Calculated properties

fluorine-doped cubic SrTiO3 (space group Pm-3m), 4.17% O-site substitution, 2.1×10²¹ cm⁻³, periodic array of neutral dopants, at the undoped r2SCAN lattice, site symmetry 4/mmm; r2SCAN (remark: not checked against measurements; forms that distort the whole host were lower); interatomic distance from F averaged over its first nearest neighbors (1NN): 2.052 Å; off-site displacement of the fluorine atom: 0.00 Å; mean undoped-host bond length at the substitution site: 1.953 Å